Simulation summary

[r²SCAN] copper in #225, interstitial H paired with Mo substituting for Cu, 3.22 Å pair in a 108-site cell, 3 host atoms common to both first shells, H–Cu coordination number 6: d_min(H-Cu) = 1.80 Å